Formula	Symmetry	Case	Method	Remark	Result
defect chalcopyrite CdIn2Se4	I-4	-	HSE06 with spin-orbit coupling where it matters, averaged at 300 K, over all directions	-	⟨mh*⟩ (HSE06) 0.72 m_e
SrFe₂(P₂O₇)₂	P1̄, No. 2	-	r2SCAN+U+rVV10	-	bulk modulus K 80 GPa
LaRhIn	P-62m	neutral La vacancy, La-rich	r2SCAN	-	ΔEf 3.40 eV
Ti5VC3	C2/m	-	r2SCAN	73% if the elements aren't told apart	Wulff area fraction of the main facet family 48.9 %